anisotropic Eliashberg theory in r2SCAN run on SrCa3Al3Si5 [P3m1] finished: superconducting temperature by anisotropic Eliashberg theory in r2SCAN = 3.0 K
anisotropic Eliashberg theory in r2SCAN run on MgBeBN [P-3m1, no. 164] finished: superconducting temperature by anisotropic Eliashberg theory in r2SCAN = 30.0 K
anisotropic Eliashberg theory in r2SCAN run on V6GeAs [Pm-3] finished: superconducting temperature by anisotropic Eliashberg theory in r2SCAN = 14.3 K
anisotropic Eliashberg theory in r2SCAN run on Sc4TiTaMo4C10 [R-3m, no. 166] finished: superconducting temperature by anisotropic Eliashberg theory in r2SCAN = 32.4 K
anisotropic Eliashberg theory in r2SCAN run on Tm4S3 [R-3m, no. 166] finished: superconducting temperature by anisotropic Eliashberg theory in r2SCAN = 0.2 K
anisotropic Eliashberg theory in r2SCAN run on PdAuH [R3m, no. 160] finished: superconducting temperature by anisotropic Eliashberg theory in r2SCAN = 0.0 K
anisotropic Eliashberg theory in r2SCAN run on Zr4N3 [P4/mmm, no. 123] finished: superconducting temperature by anisotropic Eliashberg theory in r2SCAN = 17.5 K
anisotropic Eliashberg theory in r2SCAN run on YTh3C2As2 [R-3m, no. 166] finished: superconducting temperature by anisotropic Eliashberg theory in r2SCAN = 0.6 K